Simulation summary

When PtSn2Ta2S10 in P-3m1 is calculated with r2SCAN+D3(BJ), the near-Fermi-level density of states (DOS, window half-width ≈ 0.4 eV) is 0.235 states/eV per atom.